At the r2SCAN+rVV10 on rev-vdW-DF2 geometries level, an ordered monolayer of the alkyne C12H5F17 (R-C≡CH → RCC* + ½ H2, R = 1H,1H,2H,2H-perfluorodecyl) on bare Ru(0001) (remark: this kind of calculation missed its lab check) shows a grafting density giving the lowest per-molecule energy (of 2.27, 2.65 and 3.17) of 2.65 molecules/nm².
According to rev-vdW-DF2, an ordered monolayer of the carboxylic acid C12H22O2 (R-COOH → RCOO* + ½ H2, R = undec-10-enyl) on bare Pt(111) (remark: this kind of calculation missed its lab check) has a grafting density giving the lowest per-molecule energy (of 3.75, 4.28 and 5) of 4.28 molecules/nm².